First-principles data

A neutral Pd monovacancy in B2 ScPd was studied in r2SCAN with the RPA's correction, where its formation energy of a neutral Pd vacancy including the random phase approximation correction equals 2.28 eV.
Within G₀W₀@r2SCAN, Cd3BeS4 (I-42m) (start: r²SCAN) is found to have a minimum over k of E_c(k) − E_v(k) in r2SCAN-based G0W0 of 3.06 eV and a minimum direct gap minus fundamental gap from G0W0 on top of r2SCAN of 0.00 eV.
hexagonal BaCa₂In₆O₁₂ (P6̄) was studied in hybrid DFT (HSE06), where its net magnetization equals 0.0 μ_B/atom.
Within DFT (r2SCAN), a dilute Sb impurity in monoclinic V₂Mo₂C₃ (C2/m) is found to have a ΔH_sol(Sb) of 4.49 eV, a heat of solution of antimony at its solubility limit of 4.49 eV and a ΔV per Sb atom of 5.2 Å³.
Within DFT (r2SCAN), Ba3NiIr2O9 (P63/mmc) is found to have a formation energy of -1.9 eV/atom.
Within DFT (r2SCAN), the (213̄2) facet of hexagonal Nb₅Ge₃C (P6₃/mcm) is found to have an E_surf of 2.2 J m-2.
monoclinic Ba₃InN (C2/m) was studied in DFT (r2SCAN), where its modulus of rigidity equals 7 GPa and its E-modulus equals 19 GPa.
Within r2SCAN+U, ZnCoFe4O8 (F-43m) is found to have a formation energy of -1.6 eV/atom.
Within r2SCAN+rVV10, La8Ge3SbTe4 (R-3m) is found to have a net magnetization of 0.0 μ_B/atom.
VMoB2 (Amm2) was studied in DFT (r2SCAN), where its mass density equals 7.25 g cm⁻³, its E_compound − E_competing phases equals -10 meV atom⁻¹, its cohesion energy equals 6.41 eV/atom and its DOS at the Fermi level equals 0.44 per eV per atom.
Within r2SCANh, tetragonal Ag₁₆Ga₇B₈AsS₃₂ (I4̄) is found to have a formation energy of -0.5 eV/atom.
Within DFT (r2SCAN), monoclinic Pd₇Ga₃ (C2/m) is found to have a mean E_vac for a set of vacancies of 1.06 eV.